Q: What does r2SCAN+D3(BJ)+SOC give for RbPtF6 (space group R-3) (using the KPtF6 cell parameters) (remark: doubtful: the average over energy may be far from the value at the Fermi level itself, and can even change the other way)?
A: The electronic DOS in a window of about ±0.2 eV centered on the Fermi energy is 0.702 states/eV per atom.

Q: What does rSCAN give for LaAuZn2Sn (space group Imm2)?
A: The electronic DOS in a window of about ±0.2 eV centered on the Fermi energy is 0.341 states/eV per atom.